{"formula": "SnPtTe4", "case": "(110) film, thickness ≈ 11 Å, indexed as {100} in the underlying cubic cell, Zr substituted for the outermost Pt", "xc": "DFT-HSE06", "electron affinity (EA) [eV]": 4.7}
{"formula": "barium zirconium oxide", "sg": "I4/mcm", "case": "(100)-oriented surface, 11.9 Å thick film", "xc": "DFT-PBEsol", "electron affinity (EA) [eV]": 2.5}
{"formula": "SrCl2", "sg": "Pnnm", "case": "(010) surface, 6.6 Å film", "xc": "DFT-PBEsol", "electron affinity (EA) [eV]": 2.4}
{"formula": "lonsdaleite germanium", "case": "(10-10)-oriented surface, d_slab = 10.4 Å, hydrogen termination", "xc": "DFT-PBEsol", "electron affinity (EA) [eV]": 3.6}
{"formula": "wurtzite aluminium nitride", "case": "(11-20)-oriented surface, 4.7 Å thick film", "xc": "DFT-PBEsol", "electron affinity (EA) [eV]": 3.4, "measured": "AlN (P63mc): electron affinity = 1.9 eV"}
{"formula": "YScInN3", "sg": "Imm2", "case": "(010)-oriented surface, 4.7 Å thick film", "xc": "DFT-PBE", "electron affinity (EA) [eV]": 2.5}
{"formula": "HgZnF4", "case": "(100) film, ~10 Å slab cut parallel to the {110} planes of the tetragonal parent structure", "xc": "DFT (LDA)", "electron affinity (EA) [eV]": 6.7}
{"formula": "SnSi3", "sg": "Pmma", "case": "(100)-oriented surface, d_slab = 8.0 Å, hydrogen termination", "xc": "DFT (LDA)", "electron affinity (EA) [eV]": 3.8}
{"formula": "Zn5SSe2Te2", "sg": "R3m", "case": "(11-20)-oriented surface, 4.1 Å thick film", "xc": "DFT-PBEsol", "electron affinity (EA) [eV]": 3.1}
{"formula": "1T-stannic selenide", "case": "sheet, thickness of 2 layers", "xc": "PBE+D3(BJ)", "electron affinity (EA) [eV]": 5.3, "measured": "SnSe2 (P-3m1): electron affinity = 5.18 eV (n-type)"}
{"formula": "w-indium mononitride", "case": "(10-10)-oriented surface, 15.3 Å thick film", "xc": "HSEsol", "electron affinity (EA) [eV]": 4.9, "measured": "InN (P63mc): electron affinity = 5.8 eV"}
{"formula": "bismuth antimonide", "sg": "R3m", "case": "(11-20)-oriented surface, 8.9 Å thick film", "xc": "WC", "electron affinity (EA) [eV]": 4.2}
{"formula": "BiSbTe3", "sg": "R3m", "case": "sheet, 1-layer", "xc": "PBE+D3", "electron affinity (EA) [eV]": 4.2}
{"formula": "gallium orthoniobate", "sg": "Cmmm", "case": "(010)-oriented surface, 13.4 Å thick film", "xc": "DFT-r2SCAN", "electron affinity (EA) [eV]": 5.2}
{"formula": "PtZrSnSe6", "case": "sheet", "xc": "RPBE", "electron affinity (EA) [eV]": 4.7}
{"formula": "hafnium titanate", "sg": "I-4m2", "case": "(100)-oriented surface, 7.8 Å thick film", "xc": "DFT-HSE06", "electron affinity (EA) [eV]": 3.2}
{"formula": "AlBP2", "sg": "P3m1", "case": "(11-20)-oriented surface, 7.0 Å thick film", "xc": "DFT-PBEsol", "electron affinity (EA) [eV]": 4.1}
{"formula": "zirconium titanate", "sg": "P21212", "case": "(010)-oriented surface, 12.8 Å thick film", "xc": "optB88-vdW", "electron affinity (EA) [eV]": 4.2}
{"formula": "Al2SeS", "sg": "R3m", "case": "sheet, thickness of 2 layers", "xc": "PBE+D3(BJ)", "remark": "doubtful", "electron affinity (EA) [eV]": 4.0}
{"formula": "Cd2AsCl", "sg": "R3m", "case": "(11-20) surface, 6.6 Å film", "xc": "DFT-PBEsol", "electron affinity (EA) [eV]": 4.0}
{"formula": "InGaSe2", "sg": "P63mc", "case": "sheet, 4 layers", "xc": "DFT (LDA)", "remark": "doubtful", "electron affinity (EA) [eV]": 4.6}
{"formula": "Mg3Zn2O5", "sg": "Immm", "case": "(001)-oriented surface, 15.1 Å thick film", "xc": "PBE0@PBE", "electron affinity (EA) [eV]": 3.9}
{"formula": "Ga2SeS", "sg": "R3m", "case": "sheet, 1-layer", "xc": "PBEsol+D3(BJ)", "remark": "doubtful", "electron affinity (EA) [eV]": 3.9}
{"formula": "cubic Na3SbSe4", "sg": "I-43m", "case": "(001) surface, 11.1 Å film", "xc": "r²SCAN+D4", "electron affinity (EA) [eV]": 4.4}